DFT results

MgPt$_2$Al (P4/mmm); r²SCAN; volume: 14.7 Å³ per atom
RbKNaRhH6 (P3m1); r²SCAN; theoretical band gap: 3.30 eV
TaPtGa (P63/mmc); LDA; density of states within about 0.2 eV of the Fermi level: 0.651 states/eV per atom
SrRhNi (Imma); HSE06 (remark: doubtful: it includes the strain energy of another functional's geometry); formation energy: -0.13 eV per atom
ScNbP$_2$ (R$\bar{3}$m); TM; volume: 16.9 Å³ per atom
GaAl$_3$As$_2$PSb (Pm), +1% equibiaxial strain in (001), other strain components zero; optB86b-vdW; theoretical smallest direct gap: 0.152 eV
SrMgAgBi (F-43m); PET-OMAD-S (machine-learned potential); volume: 26.2 Å³ per atom
wurtzite beryllium sulfide, P = 4 GPa; r²SCAN; theoretical band gap: 3.96 eV; vs expt.: BeS (F-43m) at ambient pressure: band gap = 5.5 eV
TiMoInC (P-6m2); PBEsol; phonon-limited resistivity at 300 K: 37.8 μΩ cm
BaCu (P63/mmc); r²SCAN+SOC; formation energy: -0.04 eV per atom
vacancy-ordered double perovskite cesium hafnium bromide (Fm$\bar{3}$m); r²SCAN; highest zone-centre vibration of the computed cell: 199.8 cm⁻¹
Ga3BN2P2 (P-4m2), on the lattice of Al3BN2P2; r²SCAN (remark: without LO-TO splitting); highest zone-center phonon: 747 cm⁻¹
InAl2P3 (I-4m2), at 4 GPa; PBEsol; volume: 21.0 Å³ per atom
CsRbPdH$_4$ (P$\bar{4}$n2); SOGGA; electron effective mass: 1.10 electron masses
AgIn$_3$Sb$_2$Te$_2$ (P$\bar{4}$m2), biaxial ε$_∥$ = +2%, (001) plane; HSE06; theoretical band gap: 0.30 eV
PdRhIn$_2$ (Fm$\bar{3}$m); OFR2; volume: 16.7 Å³ per atom
MgSn$_4$SeTe$_4$ (I4mm); LDA; volume: 28.7 Å³ per atom
MgZnHgO$_3$ (P2/m); r²SCAN (remark: doubtful: two programs disagree under PBEsol); shortest distance from Hg to its first shell of neighbours: 1.984 Å; longest distance from Hg to its first shell of neighbours: 1.984 Å
KTlS (P21/m); PET-OMat-S+D3(BJ) (machine-learned potential); volume: 30.9 Å³ per atom
FeCoNi$_2$ (P4/mmm); HSE06; volume: 11.3 Å³ per atom
Zn$_2$AsI (I$\bar{4}$2d); r²SCAN+D3(BJ); static dielectric constant: 11.9
Sr3La3P3Te2Se (Cm); PBEsol; formation energy: -1.62 eV per atom
PbHg3TeSe3 (Cm), on the lattice of CdHg3TeSe3; HSE06; theoretical smallest direct gap: 1.515 eV
Cd$_8$SeTe$_7$ (P$\bar{4}$2m); Stillinger-Weber (force field); shear modulus (Hill average): 20.93 GPa; Young's modulus (Hill average): 54.16 GPa; elastic constant C11: 65.77 GPa; elastic constant C12: 32.87 GPa; elastic constant C13: 32.90 GPa; elastic constant C33: 65.72 GPa